DFT results

According to r2SCAN+D3(BJ), Hf2ZrTiS4Se4 (space group C2/m) has a mean distance from Zr to its 6 nearest neighbours of 2.629 Å and a mean distance from Ti to its 6 nearest neighbours of 2.539 Å.